First-principles data

| compound | space group | functional | electric field gradient (EFG) Vzz at copper nuclei [×10²¹ V/m²] | EFG asymmetry parameter η at the Cu site | abs(CQ) for Cu [MHz] | Cu NQR frequency ν_NQR (highest line) [MHz] | electric field gradient (EFG) Vzz at iodine nuclei [×10²¹ V/m²] | EFG asymmetry parameter η at the I site |
|---|---|---|---|---|---|---|---|---|
| C14H14Cu2I2N4 | P-1 | r²SCAN+rVV10 | -5.73 | 0.22 | 30.5 | 15.4 | -15.9 | 0.21 |